Crystal  System  Method  Remark  Result
In-Zn-O in the amorphous phase (In:Zn at. ratio 1:2)  Zn atom (bonded to 5 O; 3.95 Å from the defect) at an O vacancy (charge 0; the missing O was bonded to 3 Zn; nearest metals Zn at 1.5 Å, Zn at 1.7 Å, Zn at 1.7 Å, Zn at 2.9 Å and Zn at 3.2 Å)  r²SCAN  not checked against measurements; a learned potential made the glass; with the core hole its sign may differ  initial-state Zn 1s core-level shift (CLS) from the mean Zn binding energy in the defect-free film -0.10 eV; defect-induced initial-state shift in the Zn 1s binding energy of the same atom -0.05 eV
bare β-Ga2O3(010)  etch step *Ga + *OH + HF(g) → *Ga-F + H2O(g) (HF turning OH into H2O; once the site has reacted with 1 HF), 1.37 nm² cell  RPBE//r2SCAN+rVV10  not checked against measurements; the surface is metastable, as it has a lower form  reactant adsorption energy (negative if bound) 0.02 eV; relative energy of the separated products (separated reactants = 0) 0.32 eV; reaction energy before product desorption (relative to isolated reactants) -0.64 eV